Simulation summary

crystal & symmetry & theory & remark & ΔH_f [eV atom⁻¹] \\
\hline
HfZrTi2C2N2 & C2/m & SevenNet-0 (machine-learned potential) & - & -1.3 \\
Li3BrI2 & Imm2, no. 44 & PET-OMat-S (machine-learned potential) & - & -1.4 \\
Co2PtPdNi4 & Pmm2 & rMS-RPBEl & doubtful: it includes the strain energy of another functional's geometry & 0.0 \\
Na2Mg2AsP & P-4m2 & HSE & doubtful: it includes the strain energy of another functional's geometry & -0.6 \\